DFT results

compound  space group  theory  result
FeCo5Ga4  P4/mmm, #123  r2SCAN  maximum magnetic moment on an individual atom 3.09 μ_B; Js 0.51 T; modulus of the electron spin polarization P(EF) 5 %; E(lowest non-FM order) − E(FM) 118 meV per magnetic atom
Ti8CrB18  P6/mmm, #191  r2SCAN  formation energy -1.02 eV atom⁻¹
Ruddlesden–Popper Sr3Ti2O7  I4/mmm, #139  r2SCAN  calculated density 5.05 g cm⁻³; energy relative to competing phases -2 meV per atom; cohesive energy (E_coh) 6.27 eV atom⁻¹
CsBiMoO6  Pnma, #62  r²SCAN+U  calculated band gap 1.77 eV